According to r2SCAN, Co substituting for Ti at the (101) twin boundary in C54 TiSi2 (substituting on the most open Ti site, one solute atom per 0.80 nm², with a the shortest axis and c the longest) (remark: not checked against measurements) has an impurity segregation energy with respect to a substitutional lattice site in bulk TiSi2 (negative if bound) of -0.14 eV.

At the r2SCAN level, Ru substituting for Si at the coincidence interface of C54 TiSi2(001) with Ti-terminated TiN(111) (substituting for Si 1.1 Å from the interface plane, one solute atom per 1.38 nm², matched at 7:19 surface cells, rotated by 4.2°, TiN strained by -3.1% and -3.6%, with a the shortest axis and c the longest) (remark: not checked against measurements; an idealized interface, with no sites tried inside the TiN; may depend strongly on the coverage; the host has moments that may be an artifact; the interface was relaxed in a higher electronic state) shows an impurity segregation energy with respect to a substitutional lattice site in bulk TiSi2 (negative if bound) of -1.71 eV.